First-principles data

1. β-Si3N4(0001) with 6.0 F and 6.0 NH per nm², recoil ejection of H from the surface, kick 25° from the outward normal at a random open azimuth to the H atom, which has 1 H-N bond to the surface and lies 0.45 Å below the highest atom, 1.50 nm² cell at 0 K: DFT-r2SCAN H–N internuclear separation for the bond holding it to the surface before the recoil is applied 1.02 Å, q_Bader of the kicked H (before the kick) 0.48 e, mean partial charge from Bader analysis on the nitrogen attached to it before momentum transfer -1.99 e